Q: What does r2SCAN meta-GGA give for tetragonal PtNi2 (I4/mmm) (+1.6% [110] uniaxial strain)?
A: The DOS near EF (about ±0.2 eV) is 1.169 states/eV per atom, the average electron speed at the Fermi level is 3.369 10⁵ m/s, the spin polarization P close to the Fermi level is -69.89 % and the maximum site-projected spin moment is 0.898 μ_B.

In the lab, MgSiO3 (orthorhombic) shows a shear modulus of 75.67 GPa (single crystal, 298 K, Hill average from single-crystal elastic constants, Brillouin scattering). In the lab, MgSiO3 (phase not stated) shows a Young's modulus of 90 GPa (ceramic).
Task: estimate the rigid-ion Morse (force field) result for rhombohedral magnesium metasilicate (MgSiO3) (R3c).
Answer: G_Hill 93.31 GPa, Hill Young's modulus EH 243.6 GPa, C11 423.2 GPa, C12 174.7 GPa, C13 97.65 GPa and C33 324.1 GPa

Task: estimate the HSE06@PBE result for hexagonal Mg5ZnO6 (P-6m2).
Answer: theoretical Eg^dir 4.583 eV

Q: What does DFT (PBE) give for SnPb5Si2 (P3m1)?
A: The K0 is 31 GPa.